First-principles data

crystal; symmetry; case; measured; method; remark; formation energy [eV atom⁻¹]
ordered Al0.5Ga0.5PSe4; C2; -; -; MACE-MPA-0+D3(BJ) (machine-learned potential); -; -0.3
calcium fluoride (CaF2); Pmc21; -; CaF2 (Fm-3m): formation enthalpy = -1228 kJ/mol (298 K); PW91; -; -3.8
Ti2NbN3 (titanium niobium nitride); C2/m; -; -; PET-MAD-S 1.6 (machine-learned potential); -; -1.7
HfPtSe4 (hafnium platinum selenide); P2/m; -; -; r²SCAN+rVV10; doubtful: it includes the strain energy of another functional's geometry; -0.9
GeBi2STe3; R3m; -; -; rev-vdW-DF2; -; -0.2
Hf4Nb2CN5; P-3m1; -; -; PW91; doubtful: it includes the strain energy of another functional's geometry; -1.5
NaCdP (sodium cadmium phosphide); P63mc; -; -; PBEsol; -; -0.2
P4O3S3; C2; -; -; r²SCAN+D3(BJ)-ATM; -; -0.8
InAuO; Cmme; -; -; PBE+D3; doubtful: it includes the strain energy of another functional's geometry; -0.2
LiAu2Sb2 (lithium gold antimonide); I4/mmm; -; -; r2SCAN; -; -0.1
Ge2Sb2S5; -; sheet; -; PET-MAD-S 1.6 (machine-learned potential); -; -0.2
Ge3Sb4; P63/m; -; -; PBEsol; -; 0.3
Ti-Mo-Rh-Co compound TiMoRh3Co3; P-4m2; -; -; revTPSS; doubtful: it includes the strain energy of another functional's geometry; -0.3
RbCoPBr; Cc; -; -; PBE; doubtful: it includes the strain energy of another functional's geometry; -0.5
Cu-In-Bi compound Cu2In2Bi; P3m1; -; -; PET-OMat-S (machine-learned potential); -; 0.1
WHfCSi; R3m; -; -; PBE; -; -0.3
ordered Al0.75In0.25P; Amm2; Ima2 order; -; MACE-MPA-0 (machine-learned potential); -; -0.5
molybdenum phosphide (MoP); Pnma; -; -; LDA; -; -0.7
Mg-Ir compound Mg3Ir; P63/mmc; -; -; r2SCAN; -; -0.4
Zr-V-W compound Zr2VW3; Cmmm; -; -; SevenNet-0 (machine-learned potential); -; 0.0
Sr2InNbN4 (strontium indium niobium nitride); C2/m; -; -; PBEsol; doubtful: it includes the strain energy of another functional's geometry; -0.7
RuCoPdSi6; Imm2; -; -; PET-OMat-S (machine-learned potential); -; -0.4
Na2NbAsO6; R32; -; -; MACE-MPA-0+D3(BJ) (machine-learned potential); -; -1.7
Sc2BiAlO6; R3; -; -; SevenNet-0 (machine-learned potential); -; -2.8
MgB2TiO6; R-3; -; -; SevenNet-0 (machine-learned potential); -; -2.7
ordered Ge0.5Si0.5O2; Cmmm; -; -; rSCAN; doubtful: it includes the strain energy of another functional's geometry; -2.3
CoAs6Te2; P-62m; -; -; PBE; -; 0.2
chalcopyrite cadmium silicon arsenide; I-42d; -; formation enthalpy = -74.5 kJ/mol; optB88-vdW; -; -0.1
Pt-Ag compound PtAg3; P2/m; -; -; PBE; -; 0.0
Ta-Mn-Co-Al compound TaMnCoAl; F-43m; -; -; PBEsol; -; -0.4
TaInS2; P-6m2; -; -; TPSS; doubtful: it includes the strain energy of another functional's geometry; -0.9
Cs2FI; R-3m; -; -; PET-MAD-S 1.6 (machine-learned potential); -; -2.3